Computed values

Compound; Theory; Remark; Result
single Al adatom at a close-packed step of Rh(100); transition-state theory on RPBE with PBEsol's prefactor; the same calculation in r2SCAN+rVV10 missed its lab check on barriers; "rate per path of descending the step by a hop (25 °C) 1.7e-07 s⁻¹; rate per path of descending the step by a hop (100 °C) 0.0015 s⁻¹; rate per path of descending the step by a hop (250 °C) 49 s⁻¹; rate per path of descending the step by a hop (400 °C) 16000 s⁻¹"
single Ti adatom at a square-microfacet (A-type) step on the Ag(111) surface; transition-state theory on RPBE with r²SCAN+rVV10's prefactor; "the same calculation in r2SCAN+rVV10 missed its lab check on barriers; the adatom is metastable, as it's lower once it enters or rearranges the surface"; "rate per path of descending the step by a hop (25 °C) 700 s⁻¹; rate per path of descending the step by a hop (100 °C) 56000 s⁻¹; rate per path of descending the step by a hop (250 °C) 8.2e+06 s⁻¹; rate per path of descending the step by a hop (400 °C) 1.3e+08 s⁻¹"
adsorbed Zr monomer at a type-B step (triangular microfacet) on Hf(0001); transition-state theory on RPBE with PBEsol's prefactor; "the same calculation in r2SCAN+rVV10 missed its lab check on barriers; the program warned about an electronic state"; "rate per path of descending the step by a hop (25 °C) 1.3e-11 s⁻¹; rate per path of descending the step by a hop (100 °C) 5.2e-07 s⁻¹; rate per path of descending the step by a hop (250 °C) 0.092 s⁻¹; rate per path of descending the step by a hop (400 °C) 75 s⁻¹"
a single Sb adatom at a B step (with a triangular microfacet) of Pd(111); transition-state theory on PBEsol; "the same calculation in r2SCAN+rVV10 missed its lab check on barriers; the program warned about an electronic state"; "rate per path of descending the step by a hop (25 °C) 0.037 s⁻¹; rate per path of descending the step by a hop (100 °C) 22 s⁻¹; rate per path of descending the step by a hop (250 °C) 31000 s⁻¹; rate per path of descending the step by a hop (400 °C) 1.7e+06 s⁻¹"
a single Pd adatom at an A step (with a square microfacet) of Cu(111); transition-state theory on r²SCAN+rVV10; this method missed its lab check on barriers; "rate per path of descending the step by a hop (25 °C) 0.017 s⁻¹; rate per path of descending the step by a hop (100 °C) 11 s⁻¹; rate per path of descending the step by a hop (250 °C) 18000 s⁻¹; rate per path of descending the step by a hop (400 °C) 1.1e+06 s⁻¹"
single Pt adatom at a close-packed step of Ir(100); transition-state theory on PBEsol with r²SCAN+rVV10's prefactor; the same calculation in r2SCAN+rVV10 missed its lab check on barriers; "rate per path of descending the step by a hop (25 °C) 4.7e-10 s⁻¹; rate per path of descending the step by a hop (100 °C) 1.1e-05 s⁻¹; rate per path of descending the step by a hop (250 °C) 1.0 s⁻¹; rate per path of descending the step by a hop (400 °C) 570 s⁻¹"
single In adatom at a close-packed step of Pt(100); transition-state theory on RPBE with r²SCAN+rVV10's prefactor; the same calculation in r2SCAN+rVV10 missed its lab check on barriers; "rate per path of descending the step by a hop (25 °C) 44000 s⁻¹; rate per path of descending the step by a hop (100 °C) 1.7e+06 s⁻¹; rate per path of descending the step by a hop (250 °C) 1.1e+08 s⁻¹; rate per path of descending the step by a hop (400 °C) 1.1e+09 s⁻¹"
a single Al adatom at a close-packed step of W(110); transition-state theory on PBEsol with r²SCAN+rVV10's prefactor; the same calculation in r2SCAN+rVV10 missed its lab check on barriers; "rate per path of descending the step by a hop (25 °C) 0.0010 s⁻¹; rate per path of descending the step by a hop (100 °C) 1.5 s⁻¹; rate per path of descending the step by a hop (250 °C) 6300 s⁻¹; rate per path of descending the step by a hop (400 °C) 650000 s⁻¹"
single In adatom at a square-microfacet (A-type) step on the Au(111) surface; transition-state theory on PBEsol with r²SCAN+rVV10's prefactor; "the same calculation in r2SCAN+rVV10 missed its lab check on barriers; only a scale, as the barrier is under 3 kT"; "rate per path of descending the step by a hop (250 °C) 5.9e+10 s⁻¹; rate per path of descending the step by a hop (400 °C) 1.1e+11 s⁻¹"
adsorbed W monomer at a type-B step (triangular microfacet) on Mg(0001); transition-state theory on PBEsol with r²SCAN+rVV10's prefactor; "the same calculation in r2SCAN+rVV10 missed its lab check on barriers; the adatom is metastable, as it's lower once it enters or rearranges the surface; functionals disagree on its spin"; "rate per path of descending the step by a hop (25 °C) 10 s⁻¹; rate per path of descending the step by a hop (100 °C) 1800 s⁻¹; rate per path of descending the step by a hop (250 °C) 620000 s⁻¹; rate per path of descending the step by a hop (400 °C) 1.6e+07 s⁻¹"
single Bi adatom at a close-packed step of Nb(110); transition-state theory on RPBE with PBEsol's prefactor; "the same calculation in r2SCAN+rVV10 missed its lab check on barriers; the slab's magnetism may be an artefact"; "rate per path of descending the step by a hop (25 °C) 0.0060 s⁻¹; rate per path of descending the step by a hop (100 °C) 4.6 s⁻¹; rate per path of descending the step by a hop (250 °C) 9100 s⁻¹; rate per path of descending the step by a hop (400 °C) 610000 s⁻¹"
adsorbed Mg monomer at a type-B step (triangular microfacet) on Zn(0001); transition-state theory on r²SCAN+rVV10; "this method missed its lab check on barriers; only a scale, as the barrier is under 3 kT"; "rate per path of descending the step by a hop (100 °C) 1.7e+11 s⁻¹; rate per path of descending the step by a hop (250 °C) 3.5e+11 s⁻¹; rate per path of descending the step by a hop (400 °C) 5.2e+11 s⁻¹"
single Mg adatom at a square-microfacet (A-type) step on the Ni(111) surface; transition-state theory on RPBE; the same calculation in r2SCAN+rVV10 missed its lab check on barriers; "rate per path of descending the step by a hop (25 °C) 18000 s⁻¹; rate per path of descending the step by a hop (100 °C) 790000 s⁻¹; rate per path of descending the step by a hop (250 °C) 5.9e+07 s⁻¹; rate per path of descending the step by a hop (400 °C) 6.4e+08 s⁻¹"
a single Ir adatom at a B step (with a triangular microfacet) of Zr(0001); transition-state theory on PBEsol; the same calculation in r2SCAN+rVV10 missed its lab check on barriers; "rate per path of descending the step by a hop (25 °C) 3.2e-22 s⁻¹; rate per path of descending the step by a hop (100 °C) 2.1e-15 s⁻¹; rate per path of descending the step by a hop (250 °C) 1.2e-07 s⁻¹; rate per path of descending the step by a hop (400 °C) 0.0023 s⁻¹"
single Pd adatom at a close-packed step of Mo(110); transition-state theory on r²SCAN+rVV10; "this method missed its lab check on barriers; the slab's magnetism may be an artefact"; "rate per path of descending the step by a hop (25 °C) 0.041 s⁻¹; rate per path of descending the step by a hop (100 °C) 22 s⁻¹; rate per path of descending the step by a hop (250 °C) 28000 s⁻¹; rate per path of descending the step by a hop (400 °C) 1.5e+06 s⁻¹"
single Fe adatom at a square-microfacet (A-type) step on the Os(0001) surface; transition-state theory on RPBE with r²SCAN+rVV10's prefactor; the same calculation in r2SCAN+rVV10 missed its lab check on barriers; "rate per path of descending the step by a hop (25 °C) 26000 s⁻¹; rate per path of descending the step by a hop (100 °C) 1.1e+06 s⁻¹; rate per path of descending the step by a hop (250 °C) 7.9e+07 s⁻¹; rate per path of descending the step by a hop (400 °C) 8.4e+08 s⁻¹"